DFT results

r2SCAN run on Sn5Ge3Si2 (Cm) (remark: doubtful: it includes the strain energy of another functional's geometry) finished: energy of formation = 0.08 eV/atom
PBEsol run on Sc3Al2BN6 (C2/m) finished: energy of formation = -1.28 eV/atom
PET-OMat-S+D3(BJ) (machine-learned potential) run on BaBeTe2 (P3m1) finished: energy of formation = -0.55 eV/atom
r2SCAN run on PbSrTi2O6 (Fm-3m) (remark: doubtful: it includes the strain energy of another functional's geometry) finished: energy of formation = -3.03 eV/atom
LDA run on PtPd2NiSi4 (Pm) finished: energy of formation = -0.62 eV/atom
SevenNet-l3i5 (machine-learned potential) run on HfPbPBr, 2D sheet (remark: doubtful: it relaxed to a cell whose proportions differ from the given one's by over 8%) finished: energy of formation = -0.74 eV/atom
PBE run on FeMn2SnO6 (R3) (remark: not the ground state; doubtful) finished: energy of formation = -1.37 eV/atom
PET-OMAD-S (machine-learned potential) run on Sn3Ge3N8 (Pm) finished: energy of formation = 0.04 eV/atom
PET-OMAD-S (machine-learned potential) run on PbCd2SeTe2 (Imm2) finished: energy of formation = -0.33 eV/atom
RPBE run on Cs2TaNbS6 (Fm-3m) finished: energy of formation = -0.81 eV/atom
PBE+D3(BJ) run on In4GaSb3As2 (Imm2) (remark: doubtful: it includes the strain energy of another functional's geometry) finished: energy of formation = -0.10 eV/atom
RPBE run on In3Ga5Sb8 (P3m1) (remark: doubtful: it includes the strain energy of another functional's geometry) finished: energy of formation = -0.15 eV/atom